- SrPtGa (space group P-6m2), (11-20) surface, 10.8 Å film: PBEsol surface energy 0.96 J/m2